{"formula": "gamma-Li3AsO4", "xc": "LDA", "effective mass of electrons [m_0]": 0.62}
{"formula": "GaAlS3", "sg": "Cc", "case": "(001) biaxial strain, ε∥ = +1.5%, ε⊥ = 0", "xc": "GLLB-SC", "effective mass of electrons [m_0]": 0.41}
{"formula": "BaSrZr2O6", "sg": "Fm-3m", "xc": "PBEsol", "effective mass of electrons [m_0]": 0.48}
{"formula": "TiSnS4", "sg": "P3m1", "case": "at 1.5 GPa", "xc": "PBE+D3(BJ)", "remark": "doubtful: the gap is so narrow that the bands may be inverted", "effective mass of electrons [m_0]": 0.69}
{"formula": "Sr4SSe3", "sg": "R-3m", "case": "+0.5% uniaxial deformation along [11-20]", "xc": "PBE", "remark": "doubtful", "effective mass of electrons [m_0]": 0.40}
{"formula": "In2GaAlO6", "sg": "Cm", "xc": "LDA", "effective mass of electrons [m_0]": 0.22}
{"formula": "CuBiF4", "sg": "R-3m", "xc": "PBEsol+U", "remark": "doubtful", "effective mass of electrons [m_0]": 1.16}
{"formula": "Pb2HfSnO6", "sg": "P4/mmm", "xc": "PBEsol", "effective mass of electrons [m_0]": 0.28}
{"formula": "γ-CuI", "case": "(111) biaxial strain, ε∥ = +2%, ε⊥ = 0", "xc": "GFN1-xTB (tight binding)", "effective mass of electrons [m_0]": 0.18, "measured": "unstrained CuI (F-43m): electron mass = 0.33 m_e"}
{"formula": "Sb2O2Te", "sg": "R3m", "xc": "rev-vdW-DF2", "effective mass of electrons [m_0]": 0.33}
{"formula": "InGaS2", "sg": "P-6m2", "case": "-2.25% uniaxial strain along [1-100]", "xc": "vdW-DF-cx", "effective mass of electrons [m_0]": 0.17}
{"formula": "Ga3Al2AsSb4", "sg": "Imm2", "xc": "PBEsol", "remark": "doubtful: the gap is so narrow that the bands may be inverted", "effective mass of electrons [m_0]": 0.03}